r2SCAN+rVV10 run on hydroxylated MgO(111) with 13.1 bridging OH/nm², plus 4.4 adsorbed HF/nm², 0.92 nm² cell (remark: a rebuilt layer, which a real surface needn't reach; from a provisional projection) finished: mean ICOHP for F-Mg pairs where the added F binds to 3 Mg = -1.22 eV, mean BO(F–Mg) by ICOBI, added F bonded to 3 Mg = 0.10